Simulation summary

| Compound | Symmetry | Case | Functional | Workfunction [eV] |
|---|---|---|---|---|
| Rh2Pt | I4/mmm | (101) surface, 10.5 Å film | HSE12 | 4.84 |